Computed values

r2SCAN meta-GGA gives CuAl5Se8 [F-43m] a total magnetic moment per atom of 0.00 Bohr magnetons per atom.
r2SCAN+rVV10 predicts that aluminum thiophosphate (AlPS4) [I-4] has a highest Γ-point phonon frequency without LO–TO splitting of 550 cm⁻¹, a dominant Raman peak position (120–400 cm⁻¹ window) of 291 cm⁻¹, a Raman scattering efficiency of the strongest peak in the 120–400 cm⁻¹ range of 684.9 10⁻⁹ per cm and steradian, a total Raman efficiency S_tot in the 120–400 cm⁻¹ window without LO lines of 1378.6 10⁻⁹ per cm and steradian and an integrated intensity of the strongest Raman peak between 120 and 400 cm⁻¹ relative to the whole spectrum of 31 %.